First-principles data

Q: What does PBEsol on r2SCAN geometries give for an Ga atom dissolved interstitially in amorphous NbN (geometry-optimized from the largest cavities, site average) (remark: the same calculation in r2SCAN missed its lab check; a learned potential made the glass; other atoms move most in some hops; an estimate, as the glass settled further at some sites; single hops understate the barrier to diffusion)?
A: The solution energy at the easiest hop's saddle (against bulk Ga) is 2.79 eV.

Task: estimate the DFT (r2SCAN) result for an La atom dissolved interstitially in amorphous TiN (geometry-optimized from the largest cavities, site average) (remark: this method missed its lab check; a learned potential made the glass; an estimate, as the glass settled further at some sites; single hops understate the barrier to diffusion).
Answer: solution energy at the easiest hop's saddle (against bulk La) 2.93 eV

Task: estimate the DFT (r2SCAN) result for an Cu atom dissolved interstitially in amorphous NbN (geometry-optimized from the largest cavities, site average) (remark: this method missed its lab check; a learned potential made the glass; an estimate, as the glass settled further at some sites; the glass settled further at some sites; single hops understate the barrier to diffusion).
Answer: solution energy at the easiest hop's saddle (against bulk Cu) 2.86 eV

Q: What does PBEsol on r2SCAN geometries give for an extra Zr atom in amorphous Cu50Ta50 (relaxed from the largest voids, mean over sites) (remark: not checked against measurements; a learned potential made the glass; other atoms move most in some hops)?
A: The solution energy at the easiest hop's saddle (against bulk Zr) is 1.91 eV.

Task: estimate the PBEsol on r2SCAN geometries result for an Cu atom dissolved interstitially in amorphous Ta2N (geometry-optimized from the largest cavities, site average) (remark: the same calculation in r2SCAN missed its lab check; a learned potential made the glass; an estimate, as the glass settled further at some sites; single hops understate the barrier to diffusion).
Answer: solution energy at the easiest hop's saddle (against bulk Cu) 1.84 eV

Q: What does DFT (r2SCAN) give for an Na atom dissolved interstitially in amorphous Ru80P20 (geometry-optimized from the largest cavities, site average) (remark: not checked against measurements; a learned potential made the glass; other atoms move most in some hops)?
A: The solution energy at the easiest hop's saddle (against bulk Na) is 3.92 eV.

Q: What does RPBE on r2SCAN geometries give for an Si atom dissolved interstitially in amorphous TaN (geometry-optimized from the largest cavities, site average) (remark: the same calculation in r2SCAN missed its lab check; a learned potential made the glass; the glass settled further at some sites; a lower path may be missing; an estimate, as the glass settled further at some sites; single hops understate the barrier to diffusion)?
A: The solution energy at the easiest hop's saddle (against bulk Si) is 2.23 eV.

Task: estimate the DFT (r2SCAN) result for an extra Ta atom in amorphous Ta50Si20N30 (relaxed from the largest voids, mean over sites) (remark: this method missed its lab check; a learned potential made the glass; other atoms move most in some hops; some hops don't start from their lowest state; an estimate, as the glass settled further at some sites; single hops understate the barrier to diffusion).
Answer: solution energy at the easiest hop's saddle (against bulk Ta) 2.00 eV

Task: estimate the PBEsol on r2SCAN geometries result for an extra Sb atom in amorphous MoN (relaxed from the largest voids, mean over sites) (remark: the same calculation in r2SCAN missed its lab check; a learned potential made the glass; some hops end in hardly any well; an estimate, as the glass settled further at some sites; single hops understate the barrier to diffusion).
Answer: solution energy at the easiest hop's saddle (against bulk Sb) 3.77 eV

Q: What does DFT (r2SCAN) give for an Ti atom dissolved interstitially in amorphous Ta50C25N25 (geometry-optimized from the largest cavities, site average) (remark: this method missed its lab check; a learned potential made the glass; a lower path may be missing; the glass settled further at some sites; an estimate, as the glass settled further at some sites; single hops understate the barrier to diffusion)?
A: The solution energy at the easiest hop's saddle (against bulk Ti) is 0.89 eV.

Task: estimate the PBEsol on r2SCAN geometries result for an Re atom dissolved interstitially in amorphous Ti37Al27C36 (geometry-optimized from the largest cavities, site average) (remark: the same calculation in r2SCAN missed its lab check; a learned potential made the glass; an estimate, as the glass settled further at some sites; single hops understate the barrier to diffusion).
Answer: solution energy at the easiest hop's saddle (against bulk Re) 1.41 eV

Q: What does DFT (r2SCAN) give for an Nb atom dissolved interstitially in amorphous TaN (geometry-optimized from the largest cavities, site average) (remark: this method missed its lab check; a learned potential made the glass; other atoms move most in some hops; an estimate, as the glass settled further at some sites; single hops understate the barrier to diffusion)?
A: The solution energy at the easiest hop's saddle (against bulk Nb) is 2.61 eV.

Task: estimate the RPBE on r2SCAN geometries result for an Nb atom dissolved interstitially in amorphous Zr41Si11N48 (geometry-optimized from the largest cavities, site average) (remark: the same calculation in r2SCAN missed its lab check; a learned potential made the glass; an estimate, as the glass settled further at some sites; some hops end in hardly any well; the glass settled further at some sites; single hops understate the barrier to diffusion).
Answer: solution energy at the easiest hop's saddle (against bulk Nb) 1.57 eV